First-principles data

Formula & Space group & Functional & m$_e$* [m_0] \\
\hline
CsK2WF6 & P21/c & r2SCAN+U & 0.56 \\